Co4PtNi2(11-20) in R3m, 6.4-Å-thick slab
functional: EV93
remark: doubtful
spin polarisation near the Fermi level: -74.00 %